Simulation summary

Task: estimate the DFT-HSE06 result for the point defect Mn(Si) in diamond cubic silicon (No. 227) (charge -1, spin 2, about Cs symmetry, nucleus: Si with 4 Si at 2.33 to 2.36 Å, 3.89 Å from the atom with the most spin, mean of 2 alike) (remark: may be spin-contaminated; the isotropic part lacks core polarization).
Answer: ²⁹Si A-tensor principal component of least magnitude -4.68 MHz, intermediate-magnitude principal value of the ²⁹Si hyperfine tensor -4.86 MHz and largest-magnitude principal value of the ²⁹Si hyperfine tensor -6.40 MHz